gaseous AlCl2(StBu), name: (tert-butanethiolato)dichloroaluminium / ωB97M-V without VV10//ωB97X-D3(BJ) (remark: not checked against measurements) / static isotropic electronic polarizability α_iso: 18.3 Å^3
CoAl(001)/BaTiO3(001)/CoAl(001) capacitor (P4mm film, Co-terminated electrodes) under short-circuit boundary conditions, 16 cation planes thick, ending in TiO2 below and BaO above, CsCl-type CoAl strained to fit the film, abrupt single-domain model, polarized toward the top interface, planes counted from the interface that the polarization points away from / r2SCAN+rVV10 (remark: not checked against measurements) / out-of-plane polar displacement of cations relative to anions in cation layer 7: 0.10 Å / out-of-plane polar displacement of cations relative to anions in cation layer 8: 0.08 Å / out-of-plane polar displacement of cations relative to anions in cation layer 9: 0.10 Å / out-of-plane polar displacement of cations relative to anions in cation layer 10: 0.08 Å / out-of-plane polar displacement of cations relative to anions in cation layer 11: 0.10 Å / out-of-plane polar displacement of cations relative to anions in cation layer 12: 0.08 Å
C6* (chain) → CCCC* + C2* on Si-terminated NiSi2(111), chain-C6: a chain of bare carbon atoms / r2SCAN+rVV10//rev-vdW-DF2 (remark: not checked against measurements; the surface itself rearranges) / reaction energy at infinite separation of the adsorbed species: 1.03 eV
amorphous-phase Mo65P35, generated by melt quenching / DFT-PBEsol (remark: a learned potential made the glass) / typical P–P NN distance: 2.92 Å / typical distance from P to its nearest Mo neighbor: 2.38 Å / typical Mo–Mo NN distance: 2.69 Å
monoclinic HfO2 (space group P21/c), carbon on the oxygen site neighboring carbon on the oxygen site (CO–CO), charge 0, on the O site with 4 Hf at 2.14 to 2.25 Å and the O site with 3 Hf at 2.04 to 2.14 Å, atom: C with 1 C at 1.39 Å and 4 Hf at 2.14 to 2.49 Å, part of the defect / r2SCAN ΔSCF (remark: such values missed their lab check) / C 1s core-level shift with respect to the carbon interstitial in the +4 charge state: -9.36 eV / C 1s initial-state CLS vs. C_i (q = +4): -8.11 eV / C 1s XPS shift due to final-state effects (referenced to interstitial carbon in the +4 charge state): -1.25 eV
monoclinic (P21/c) ZrO2 with In on 12.5% of the cation sites and compensating vacancies on 3.12% of the O sites, stress-free, one quasi-random Zr28In4O62 cell / DFT-r2SCAN (remark: not checked against measurements) / energy above the polar orthorhombic phase (Pca2_1): -46.6 meV per formula unit
model SiOCH: methylated a-SiO2, 2.8 Si-CH3 nm⁻², 1.4 OH nm⁻², tricarbonyl(trimethylenemethane)ruthenium adsorbed on a full inhibitor layer of acetic acid (bound by AcOH + OH* → C2H3O2* + H2O; 0.7 per nm²), lateral cell area: 1.45 nm² / r2SCAN+rVV10 (remark: not checked against measurements; one patch of a glass that a learned potential made; the slab may have a lower form) / molecular adsorption energy (negative if bound): -0.52 eV
cassiterite (SnO2), indium on the tin site (InSn) / DFT-HSE06 (remark: a lower state may be missing; the host's gap may be too narrow; not checked against measurements) / E(0/-1) - E_VBM: 0.52 eV / E_CBM - E(0/-1): 2.34 eV
monoclinic ZrO2, silicon on the zirconium site (SiZr), M_tot = 1 μ_B at q = +1, M_tot = 0 μ_B at q = 0, metastable state at q = 0 / DFT-r2SCAN (remark: it has rearranged away from the named sites; the host also self-traps holes; such energies were too low in their lab check) / vertical absorption energy for exciting a valence band electron to the defect at charge +1: 1.74 eV
pyrrole adsorbed on bare CoSi2(111), ending in a Si-Co-Si trilayer, molecularly adsorbed at 0.91 per nm² / rev-vdW-DF2 (remark: not checked against measurements) / binding energy to the surface (negative if bound): -0.76 eV
pristine Cu(111), ordered monolayer of the phosphonic acid C12H24F3O3P (R-PO(OH)2 → RPO3H* + ½ H2, R = 12,12,12-trifluorododecyl), Γ = 3.64 molecules nm⁻², 1/cell / optB88-vdW on rev-vdW-DF2 geometries (remark: not checked against measurements) / energy of reaction per attached molecule starting from the unfunctionalised substrate and the gas (negative if downhill): -2.81 eV
Si_3≡Si• near SiO2 on Si0.75Ge0.25(001) strained to the Si lattice, 0.8 Å into the Si0.75Ge0.25 from interface 2, total charge -1, reaction: Si-H + H in a bond of the channel → bare Si + H2 / DFT-HSE06 (remark: one path at one site in one model; the bonds that change differ from those named; the products have a lower arrangement; this method missed its lab check) / energy of the final state relative to the neutral dangling bond alone, H2 in the gas and an electron at the conduction edge of Si0.75Ge0.25: 0.49 eV
an isolated pair of neutral Co and Tl atoms, lowest electronic state found, positive if the Tl end is positive / scalar-relativistic r2SCAN / μ(R = 2.4 Å): 0.70 D
amorphous InZnO_x (In/Zn = 5/1), In atom (bonded to 5 O; 2.65 Å from the defect) at an O vacancy holding two H (charge +2; as one H on metal and a hydroxyl; the missing O was bonded to 3 In; nearest metals In at 2.1 Å, In at 2.1 Å, In at 2.3 Å, In at 3.4 Å and In at 3.6 Å) / HSE06 on r2SCAN geometries (remark: such values missed their lab check, which had only other elements; a learned potential made the glass; includes a lasting rearrangement of the glass) / indium-115 quadrupolar coupling C_Q: 269 MHz
decomposition of adsorbed SiI2N(C(CH3)(NCH3))(CH3) to adsorbed N,N'-dimethylacetamidinate and adsorbed SiI2 over the Ru/Si-terminated (110) surface of RuSi in the CsCl structure, Me-amd: N,N'-dimethylacetamidinate / harmonic transition-state theory on RPBE//rev-vdW-DF2 (remark: further bonds break past the saddle) / log10(kf/s⁻¹) at 200 °C: 6.5 / log10(kf/s⁻¹) at 300 °C: 7.6 / log10(kf/s⁻¹) at 400 °C: 8.3 / log10 kb (s⁻¹ per site, unit coverages) at 300 °C: 10.9
elementary step CH3CH2OH* + F* → CH3CH2O* + HF* on Ir(111) / harmonic transition-state theory on RPBE//rev-vdW-DF2 / log10 kb (s⁻¹ per site, unit coverages) at 300 °C: 12.5